Formula	Space group	Functional	θD from the mean sound velocity [K]
SrZrPt₂	P4/mmm	PBEsol	223.0
Al₅P₂Sb₃	Imm2	MACE-MPA-0 (machine-learned potential)	325.7